{"compound": "Ag2BiCl6Cs", "space_group": "No. 146", "method": "r2SCAN+rVV10", "volume [Å³/atom]": 28.3}
{"compound": "Cs2PaS6U2", "space_group": "No. 12", "method": "r2SCAN+rVV10", "volume [Å³/atom]": 32.3}
{"compound": "GaPRh2", "space_group": "No. 14", "method": "DFT (r2SCAN)", "volume [Å³/atom]": 14.5}
{"compound": "Co3NiTi2", "space_group": "No. 166", "method": "DFT (r2SCAN)", "volume [Å³/atom]": 12.5}